Simulation summary

When intermetallic SrCaRh$_{4}$ (F$\bar{4}$3m) is calculated with DFT-r2SCAN, the partial DOS of Sr 4d states at E$_{F}$ per eV and Sr atom is 0.17, the partial DOS of Ca 3d states at E$_{F}$ per eV and Ca atom is 0.12 and the partial DOS of Rh 4d states at E$_{F}$ per eV and Rh atom is 1.64.
When intermetallic Ca$_{2}$AgAu$_{4}$Al$_{3}$ (P$\bar{4}$m2) is calculated with DFT-r2SCAN, the partial DOS of Ca 3d states at E$_{F}$ per eV and Ca atom is 0.40, the partial DOS of Ag 4d states at E$_{F}$ per eV and Ag atom is 0.053, the partial DOS of Au 5d states at E$_{F}$ per eV and Au atom is 0.091 and the partial DOS of Al 3p states at E$_{F}$ per eV and Al atom is 0.62.
We ran DFT-r2SCAN on the gold titanium sulfide AuTiS$_{2}$ (R$\bar{3}$m) and found that its partial DOS of Au 5d states at E$_{F}$ per eV and Au atom is 0.037, its partial DOS of Ti 3d states at E$_{F}$ per eV and Ti atom is 1.17 and its partial DOS of S 3p states at E$_{F}$ per eV and S atom is 0.090.
We ran DFT-r2SCAN on intermetallic La$_{2}$Rh$_{4}$Ga$_{3}$Sn (P$\bar{4}$m2) and found that its partial DOS of La 5d states at E$_{F}$ per eV and La atom is 0.58, its partial DOS of La 4f states at E$_{F}$ per eV and La atom is 0.089, its partial DOS of Rh 4d states at E$_{F}$ per eV and Rh atom is 0.42, its partial DOS of Ga 4s states at E$_{F}$ per eV and Ga atom is 0.045, its partial DOS of Ga 4p states at E$_{F}$ per eV and Ga atom is 0.34 and its partial DOS of Sn 5s states at E$_{F}$ per eV and Sn atom is 0.042.
When the yttrium iridium boride Y$_{2}$Ir$_{7}$B$_{3}$ (P6/mmm) is calculated with DFT-r2SCAN, the partial DOS of Y 4d states at E$_{F}$ per eV and Y atom is 0.32, the partial DOS of Ir 5d states at E$_{F}$ per eV and Ir atom is 0.57 and the partial DOS of B 2p states at E$_{F}$ per eV and B atom is 0.14.
We ran DFT-r2SCAN on La5Cu2Au3Al15 (I4mm) and found that its partial DOS of La 5d states at E$_{F}$ per eV and La atom is 0.43, its partial DOS of La 4f states at E$_{F}$ per eV and La atom is 0.058, its partial DOS of Cu 3d states at E$_{F}$ per eV and Cu atom is 0.054, its partial DOS of Au 5d states at E$_{F}$ per eV and Au atom is 0.048 and its partial DOS of Al 3p states at E$_{F}$ per eV and Al atom is 0.18.
We ran r²SCAN+rVV10 on La$_{4}$As$_{2}$TeS (Imma) and found that its partial DOS of La 5d states at E$_{F}$ per eV and La atom is 0.58, its partial DOS of La 4f states at E$_{F}$ per eV and La atom is 0.098, its partial DOS of As 4s states at E$_{F}$ per eV and As atom is 0.002, its partial DOS of As 4p states at E$_{F}$ per eV and As atom is 0.066, its partial DOS of Te 5s states at E$_{F}$ per eV and Te atom is 0.002 and its partial DOS of Te 5p states at E$_{F}$ per eV and Te atom is 0.068.
We ran DFT-r2SCAN on full-Heusler Fe$_{2}$TiSn and found that its partial DOS of Fe 3d states at E$_{F}$ per eV and Fe atom is 0.83, its partial DOS of Ti 3d states at E$_{F}$ per eV and Ti atom is 0.32, its partial DOS of Sn 5s states at E$_{F}$ per eV and Sn atom is 0.008 and its partial DOS of Sn 5p states at E$_{F}$ per eV and Sn atom is 0.093.
When SrCaSn6 (P-6m2) is calculated with DFT-r2SCAN, the partial DOS of Sr 4d states at E$_{F}$ per eV and Sr atom is 0.26, the partial DOS of Ca 3d states at E$_{F}$ per eV and Ca atom is 0.26, the partial DOS of Sn 5s states at E$_{F}$ per eV and Sn atom is 0.080 and the partial DOS of Sn 5p states at E$_{F}$ per eV and Sn atom is 0.39.
We ran r²SCAN+rVV10 on Pd2Bi5 (C2/c) and found that its partial DOS of Pd 4d states at E$_{F}$ per eV and Pd atom is 0.23, its partial DOS of Bi 6s states at E$_{F}$ per eV and Bi atom is 0.043 and its partial DOS of Bi 6p states at E$_{F}$ per eV and Bi atom is 0.46.
We ran DFT-r2SCAN on Mn4Zn5 (I4/mmm) and found that its partial DOS of Mn 3d states at E$_{F}$ per eV and Mn atom is 0.57 and its partial DOS of Zn 3d states at E$_{F}$ per eV and Zn atom is 0.008.
When intermetallic Y$_{4}$CuAg$_{3}$ (P4/mmm) is calculated with DFT-r2SCAN, the partial DOS of Y 4d states at E$_{F}$ per eV and Y atom is 0.75, the partial DOS of Cu 3d states at E$_{F}$ per eV and Cu atom is 0.098 and the partial DOS of Ag 4d states at E$_{F}$ per eV and Ag atom is 0.052.
We ran DFT-r2SCAN on intermetallic In$_{2}$GaSn$_{3}$ (C2/m) and found that its partial DOS of In 5s states at E$_{F}$ per eV and In atom is 0.077, its partial DOS of In 5p states at E$_{F}$ per eV and In atom is 0.32, its partial DOS of Ga 4s states at E$_{F}$ per eV and Ga atom is 0.064, its partial DOS of Ga 4p states at E$_{F}$ per eV and Ga atom is 0.28, its partial DOS of Sn 5s states at E$_{F}$ per eV and Sn atom is 0.054 and its partial DOS of Sn 5p states at E$_{F}$ per eV and Sn atom is 0.45.
We ran DFT-r2SCAN on La2IrIn (P4/mmm) and found that its partial DOS of La 5d states at E$_{F}$ per eV and La atom is 0.62, its partial DOS of La 4f states at E$_{F}$ per eV and La atom is 0.075, its partial DOS of Ir 5d states at E$_{F}$ per eV and Ir atom is 0.43, its partial DOS of In 5s states at E$_{F}$ per eV and In atom is 0.048 and its partial DOS of In 5p states at E$_{F}$ per eV and In atom is 0.50.
When the molybdenum manganese boride Mo$_{3}$MnB$_{4}$ (Pmm2) is calculated with DFT-r2SCAN, the partial DOS of Mo 4d states at E$_{F}$ per eV and Mo atom is 0.54, the partial DOS of Mn 3d states at E$_{F}$ per eV and Mn atom is 0.58 and the partial DOS of B 2p states at E$_{F}$ per eV and B atom is 0.074.
When the aluminum chromium selenide AlCr$_{2}$Se$_{4}$ (Fd$\bar{3}$m) is calculated with DFT-r2SCAN, the partial DOS of Al 3p states at E$_{F}$ per eV and Al atom is 0.12, the partial DOS of Cr 3d states at E$_{F}$ per eV and Cr atom is 0.69 and the partial DOS of Se 4p states at E$_{F}$ per eV and Se atom is 0.15.
When the barium zinc germanide Ba$_{2}$Zn$_{2}$Ge (C2/m) is calculated with DFT-r2SCAN, the partial DOS of Ba 5d states at E$_{F}$ per eV and Ba atom is 0.71, the partial DOS of Zn 3d states at E$_{F}$ per eV and Zn atom is 0.006, the partial DOS of Ge 4s states at E$_{F}$ per eV and Ge atom is 0.014 and the partial DOS of Ge 4p states at E$_{F}$ per eV and Ge atom is 0.36.
We ran DFT-r2SCAN on intermetallic SrTl$_{2}$ (P6$_{3}$/mmc) and found that its partial DOS of Sr 4d states at E$_{F}$ per eV and Sr atom is 0.14, its partial DOS of Tl 6s states at E$_{F}$ per eV and Tl atom is 0.049 and its partial DOS of Tl 6p states at E$_{F}$ per eV and Tl atom is 0.13.
When the hafnium gold carbide Hf$_{3}$AuC (Pm$\bar{3}$m) is calculated with DFT-r2SCAN, the partial DOS of Hf 5d states at E$_{F}$ per eV and Hf atom is 0.47, the partial DOS of Au 5d states at E$_{F}$ per eV and Au atom is 0.17 and the partial DOS of C 2p states at E$_{F}$ per eV and C atom is 0.067.
When intermetallic Ba$_{3}$Sn (P6$_{3}$/m) is calculated with DFT-r2SCAN, the partial DOS of Ba 5d states at E$_{F}$ per eV and Ba atom is 0.65, the partial DOS of Sn 5s states at E$_{F}$ per eV and Sn atom is 0.005 and the partial DOS of Sn 5p states at E$_{F}$ per eV and Sn atom is 0.086.
When intermetallic ZnInAl (P2$_{1}$/m) is calculated with DFT-r2SCAN, the partial DOS of Zn 3d states at E$_{F}$ per eV and Zn atom is 0.010, the partial DOS of In 5s states at E$_{F}$ per eV and In atom is 0.12, the partial DOS of In 5p states at E$_{F}$ per eV and In atom is 0.33 and the partial DOS of Al 3p states at E$_{F}$ per eV and Al atom is 0.23.
We ran DFT-r2SCAN on Y$_{6}$ZnSe$_{2}$S$_{3}$ (C2/m) and found that its partial DOS of Y 4d states at E$_{F}$ per eV and Y atom is 0.53, its partial DOS of Zn 3d states at E$_{F}$ per eV and Zn atom is 0.018, its partial DOS of Se 4p states at E$_{F}$ per eV and Se atom is 0.062 and its partial DOS of S 3p states at E$_{F}$ per eV and S atom is 0.071.
We ran DFT-r2SCAN on intermetallic LaAg$_{3}$Al$_{2}$ (Cmcm) and found that its partial DOS of La 5d states at E$_{F}$ per eV and La atom is 0.98, its partial DOS of La 4f states at E$_{F}$ per eV and La atom is 0.10, its partial DOS of Ag 4d states at E$_{F}$ per eV and Ag atom is 0.056 and its partial DOS of Al 3p states at E$_{F}$ per eV and Al atom is 0.39.
We ran DFT-r2SCAN on SrZn2Al (Cmcm) and found that its partial DOS of Sr 4d states at E$_{F}$ per eV and Sr atom is 0.54, its partial DOS of Zn 3d states at E$_{F}$ per eV and Zn atom is 0.010 and its partial DOS of Al 3p states at E$_{F}$ per eV and Al atom is 0.46.